Formula, Space group, Functional, Largest lasting moment of a d shell in the paramagnet [μB], Largest instantaneous moment of a d shell [μB], Mass enhancement of the quasiparticles
As2 Sc1 V2 Zr1, "I4mm, tetragonal", PBEsol+DMFT, 0.199, 1.843, 1.221